Computed values

With r²SCAN, we obtain for RhPSe (No. 198) a rms displacement along one axis (P, 0 K) of 4.2 pm, a rms displacement along one axis (P, 300 K) of 5.9 pm, a rms displacement along one axis (Se, 0 K) of 3.4 pm, a rms displacement along one axis (Se, 300 K) of 5.7 pm, a rms displacement along one axis (Rh, 0 K) of 3.0 pm and a rms displacement along one axis (Rh, 300 K) of 5.2 pm.

Calculations on β-ZnP₂ (No. 14) with r²SCAN yield a rms displacement along one axis (P, 0 K) of 4.7 pm, a rms displacement along one axis (P, 300 K) of 7.9 pm, a rms displacement along one axis (Zn, 0 K) of 4.5 pm and a rms displacement along one axis (Zn, 300 K) of 9.0 pm.

With r²SCAN, we obtain for BaGe7P12 (R-3) a rms displacement along one axis (P, 0 K) of 5.0 pm, a rms displacement along one axis (P, 300 K) of 9.0 pm, a rms displacement along one axis (Ge, 0 K) of 4.1 pm, a rms displacement along one axis (Ge, 300 K) of 8.7 pm, a rms displacement along one axis (Ba, 0 K) of 5.0 pm and a rms displacement along one axis (Ba, 300 K) of 15.4 pm.

Calculations on La₂ZnPtO₆ (No. 14) with r²SCAN yield a rms displacement along one axis (Pt, 0 K) of 2.5 pm and a rms displacement along one axis (Pt, 300 K) of 5.5 pm.

Calculations on In₃AlSb₄ (No. 121) with r²SCAN yield a rms displacement along one axis (Al, 0 K) of 5.5 pm, a rms displacement along one axis (Al, 300 K) of 11.3 pm, a rms displacement along one axis (In, 0 K) of 4.3 pm, a rms displacement along one axis (In, 300 K) of 12.2 pm, a rms displacement along one axis (Sb, 0 K) of 4.0 pm and a rms displacement along one axis (Sb, 300 K) of 11.0 pm.

Calculations on β-Sr₂SiO₄ (No. 14) with r²SCAN yield a rms displacement along one axis (O, 0 K) of 6.1 pm, a rms displacement along one axis (O, 300 K) of 10.0 pm, a rms displacement along one axis (Si, 0 K) of 4.1 pm, a rms displacement along one axis (Si, 300 K) of 6.8 pm, a rms displacement along one axis (Sr, 0 K) of 4.1 pm and a rms displacement along one axis (Sr, 300 K) of 8.7 pm.

With r²SCAN, we obtain for SrAl2O4 (P21) a rms displacement along one axis (O, 0 K) of 5.9 pm, a rms displacement along one axis (O, 300 K) of 9.5 pm, a rms displacement along one axis (Al, 0 K) of 4.3 pm, a rms displacement along one axis (Al, 300 K) of 7.1 pm, a rms displacement along one axis (Sr, 0 K) of 4.2 pm and a rms displacement along one axis (Sr, 300 K) of 8.9 pm.

With r²SCAN, we obtain for Ba₃Ge₂B₆O₁₆ (No. 2) a rms displacement along one axis (B, 0 K) of 5.2 pm, a rms displacement along one axis (B, 300 K) of 8.1 pm, a rms displacement along one axis (O, 0 K) of 5.8 pm, a rms displacement along one axis (O, 300 K) of 10.1 pm, a rms displacement along one axis (Ge, 0 K) of 3.5 pm and a rms displacement along one axis (Ge, 300 K) of 7.2 pm.

Calculations on wurtzite ZnTe (P63mc) with r²SCAN yield a rms displacement along one axis (Zn, 0 K) of 5.0 pm, a rms displacement along one axis (Zn, 300 K) of 12.5 pm, a rms displacement along one axis (Te, 0 K) of 3.9 pm and a rms displacement along one axis (Te, 300 K) of 10.7 pm.

Calculations on Mg2C3 (Pnnm) with r²SCAN yield a rms displacement along one axis (C, 0 K) of 5.7 pm, a rms displacement along one axis (C, 300 K) of 8.1 pm, a rms displacement along one axis (Mg, 0 K) of 5.4 pm and a rms displacement along one axis (Mg, 300 K) of 8.5 pm.

With r²SCAN, we obtain for Ba₂AlSbO₆ (No. 225) a rms displacement along one axis (O, 0 K) of 5.4 pm, a rms displacement along one axis (O, 300 K) of 7.2 pm, a rms displacement along one axis (Al, 0 K) of 4.6 pm, a rms displacement along one axis (Al, 300 K) of 6.5 pm, a rms displacement along one axis (Sb, 0 K) of 2.7 pm and a rms displacement along one axis (Sb, 300 K) of 4.7 pm.

With r²SCAN, we obtain for TcP₃ (No. 62) a rms displacement along one axis (P, 0 K) of 4.3 pm, a rms displacement along one axis (P, 300 K) of 6.0 pm, a rms displacement along one axis (Tc, 0 K) of 3.0 pm and a rms displacement along one axis (Tc, 300 K) of 4.9 pm.

With r²SCAN, we obtain for MgInAlF₆ (No. 149) a rms displacement along one axis (F, 0 K) of 6.5 pm, a rms displacement along one axis (F, 300 K) of 13.4 pm, a rms displacement along one axis (Mg, 0 K) of 5.5 pm, a rms displacement along one axis (Mg, 300 K) of 11.8 pm, a rms displacement along one axis (Al, 0 K) of 5.0 pm and a rms displacement along one axis (Al, 300 K) of 11.3 pm.

With r²SCAN, we obtain for W₂SeS₃ (No. 6) a rms displacement along one axis (S, 0 K) of 4.3 pm, a rms displacement along one axis (S, 300 K) of 7.3 pm, a rms displacement along one axis (Se, 0 K) of 3.6 pm, a rms displacement along one axis (Se, 300 K) of 7.2 pm, a rms displacement along one axis (W, 0 K) of 2.7 pm and a rms displacement along one axis (W, 300 K) of 6.3 pm.

Calculations on luzonite Ga₃AlAs₄ with r²SCAN yield a rms displacement along one axis (Al, 0 K) of 5.1 pm, a rms displacement along one axis (Al, 300 K) of 8.9 pm, a rms displacement along one axis (Ga, 0 K) of 4.2 pm, a rms displacement along one axis (Ga, 300 K) of 8.9 pm, a rms displacement along one axis (As, 0 K) of 4.0 pm and a rms displacement along one axis (As, 300 K) of 8.2 pm.

With r²SCAN, we obtain for BaSiO3 (R-3m) a rms displacement along one axis (O, 0 K) of 5.2 pm, a rms displacement along one axis (O, 300 K) of 7.0 pm, a rms displacement along one axis (Si, 0 K) of 4.1 pm, a rms displacement along one axis (Si, 300 K) of 5.9 pm, a rms displacement along one axis (Ba, 0 K) of 3.3 pm and a rms displacement along one axis (Ba, 300 K) of 6.7 pm.